First-principles data

HSE06 gives Zn2SrBaSiGe (P3m1) a formation energy of -0.49 eV per atom.

r2SCAN+rVV10 gives Fe2Pb2OS2F2 (I4/mmm) (-1% biaxial strain in the (001) plane) a largest spin moment on one atom of 3.395 μB.